Calculated properties

[rev-vdW-DF2] Sn(NMe2)4 adsorbed on Ru(0001), with a quarter layer of O in hcp hollows (2×2), associative (non-dissociative) adsorption at 0.99 nm⁻² (remark: at best metastable, as a reacted form is lower in r2SCAN+rVV10; a bond of the surface opens): shortest bond from adsorbate N to surface Ru = 2.15 Å